harmonic transition-state theory on r2SCAN+rVV10//rev-vdW-DF2 predicts that the dissociation of adsorbed CH3CH2C(O)CHCHCHCHCH into adsorbed CH3CH2C(O)CHCHCCHCH and H on Mo(110) (remark: the same calculation in rev-vdW-DF2 missed its lab check on barriers) has a log10 of the forward rate constant in s⁻¹ at 200 °C of 9.9, a log10 of the forward rate constant in s⁻¹ at 300 °C of 10.5, a log10 of the forward rate constant in s⁻¹ at 400 °C of 11.0 and a log10 of the reverse rate constant in s⁻¹ at 300 °C, per site at unit coverages of 4.8. harmonic transition-state theory on rev-vdW-DF2 predicts that the reaction Ru(cod)* + O* → Ru* + cyclo[CH(O)CH2CH2CHCHCH2CH2CH]* on Ru(0001) (cod: 1,5-cyclooctadiene) (remark: this method missed its lab check on barriers; the saddle is only one stage's, and another may be higher; the barrier may be too low, as DFT didn't follow the whole path; DFT didn't follow the whole path) has a log10 k_fwd (s⁻¹ per site, unit coverages) at 200 °C of -15.3, a log10 k_fwd (s⁻¹ per site, unit coverages) at 300 °C of -10.5, a log10 k_fwd (s⁻¹ per site, unit coverages) at 400 °C of -7.1 and a log10 of the reverse rate constant in s⁻¹ at 300 °C, per site at unit coverages of -1.9. harmonic transition-state theory on RPBE//rev-vdW-DF2 predicts that the dissociation of adsorbed CH3CH2CH2 into adsorbed CH3CHCH2 and H on Rh(211) has a log10 of the forward rate constant in s⁻¹ at 200 °C of 11.6, a log10 of the forward rate constant in s⁻¹ at 300 °C of 11.8, a log10 of the forward rate constant in s⁻¹ at 400 °C of 11.9 and a log10 of the reverse rate constant in s⁻¹ at 300 °C, per site at unit coverages of 7.7. harmonic transition-state theory on rev-vdW-DF2 predicts that *SiClCH3 → *CH3 + *SiCl on the Si-terminated (111) facet of C54-TiSi2 (remark: this method missed its lab check on barriers) has a log10 of the forward rate constant in s⁻¹ at 200 °C of -0.7, a log10 of the forward rate constant in s⁻¹ at 300 °C of 1.6, a log10 of the forward rate constant in s⁻¹ at 400 °C of 3.3 and a log10 of the reverse rate constant in s⁻¹ at 300 °C, per site at unit coverages of 5.4. harmonic transition-state theory on optB88-vdW//rev-vdW-DF2 predicts that the reaction SiCH2CHCH2* → CH2CHCH2* + Si* on Si-terminated MnP-type RhSi(011) (axes b < a < c) (remark: the same calculation in rev-vdW-DF2 missed its lab check on barriers; no saddle was found on the path) has a log10 of the forward rate constant in s⁻¹ at 200 °C of 11.2, a log10 of the forward rate constant in s⁻¹ at 300 °C of 11.7, a log10 of the forward rate constant in s⁻¹ at 400 °C of 12.1 and a log10 of the reverse rate constant in s⁻¹ at 300 °C, per site at unit coverages of 11.2. harmonic transition-state theory on rev-vdW-DF2 predicts that C2H5* → C2H4* + H* on the Al-terminated RuAl(100) surface (remark: this method missed its lab check on barriers) has a log10 of the forward rate constant in s⁻¹ at 200 °C of 1.1, a log10 of the forward rate constant in s⁻¹ at 300 °C of 3.2, a log10 of the forward rate constant in s⁻¹ at 400 °C of 4.7 and a log10 of the reverse rate constant in s⁻¹ at 300 °C, per site at unit coverages of 6.9. harmonic transition-state theory on RPBE//rev-vdW-DF2 predicts that the reaction CH2CCHC* → CHCCHC* + H* on Ni(111) has a log10 of the forward rate constant in s⁻¹ at 200 °C of 6.9, a log10 of the forward rate constant in s⁻¹ at 300 °C of 8.0, a log10 of the forward rate constant in s⁻¹ at 400 °C of 8.8 and a log10 of the reverse rate constant in s⁻¹ at 300 °C, per site at unit coverages of 6.0. harmonic transition-state theory on r2SCAN+rVV10//rev-vdW-DF2 gives the reaction Ir(CH2CHCHCH2)(Cp)* + H* → Ir(CH2CHCHCH2)* + CpH* on Ir(111) (remark: the same calculation in rev-vdW-DF2 missed its lab check on barriers; the path may rise further; only an estimate, as no saddle converged) a log10 k_fwd (s⁻¹ per site, unit coverages) at 200 °C of 2.9, a log10 k_fwd (s⁻¹ per site, unit coverages) at 300 °C of 4.8, a log10 k_fwd (s⁻¹ per site, unit coverages) at 400 °C of 6.1 and a log10 of the reverse rate constant in s⁻¹ at 300 °C, per site at unit coverages of -18.0. harmonic transition-state theory on RPBE//rev-vdW-DF2 gives COOH* → CO2* + H* on the Sc/Si-terminated ScSi(010) surface (lattice constants c < a < b) (remark: the program warned about an electronic state) a log10 of the forward rate constant in s⁻¹ at 200 °C of 3.2, a log10 of the forward rate constant in s⁻¹ at 300 °C of 4.9, a log10 of the forward rate constant in s⁻¹ at 400 °C of 6.1 and a log10 of the reverse rate constant in s⁻¹ at 300 °C, per site at unit coverages of -3.3. harmonic transition-state theory on rev-vdW-DF2 predicts that HCHO* → CH2* + O* on the Si-terminated NiSi2(111) surface (remark: this method missed its lab check on barriers) has a log10 of the forward rate constant in s⁻¹ at 200 °C of 3.1, a log10 of the forward rate constant in s⁻¹ at 300 °C of 5.0, a log10 of the forward rate constant in s⁻¹ at 400 °C of 6.2, a log10 of the reverse rate constant in s⁻¹ at 300 °C, per site at unit coverages of 5.0 and a log10 of the reactive sticking probability at 300 °C of -0.3. harmonic transition-state theory on rev-vdW-DF2 gives splitting of SiHCH3* into CH3* + SiH* on the mixed nickel/silicon-terminated NiSi(111) surface (remark: this method missed its lab check on barriers) a log10 of the forward rate constant in s⁻¹ at 200 °C of 2.6, a log10 of the forward rate constant in s⁻¹ at 300 °C of 4.3, a log10 of the forward rate constant in s⁻¹ at 400 °C of 5.4 and a log10 of the reverse rate constant in s⁻¹ at 300 °C, per site at unit coverages of -3.7. harmonic transition-state theory on r2SCAN+rVV10//rev-vdW-DF2 gives SiHBr* → SiH* + Br* on the Si-terminated NbSi2(10-12) surface (remark: the same calculation in rev-vdW-DF2 missed its lab check on barriers; an earlier saddle may be higher) a log10 of the forward rate constant in s⁻¹ at 200 °C of 8.0, a log10 of the forward rate constant in s⁻¹ at 300 °C of 8.8, a log10 of the forward rate constant in s⁻¹ at 400 °C of 9.4 and a log10 of the reverse rate constant in s⁻¹ at 300 °C, per site at unit coverages of 3.0.